r2SCAN+D3(BJ)-ATM predicts that tetragonal Ta2Nb5 (I4/mmm, #139) has a calculated band gap of 0.00 eV.

DD-r2SCANH gives trigonal CaMgS2O8 (P-3m1, #164) a calculated band gap of 10.34 eV.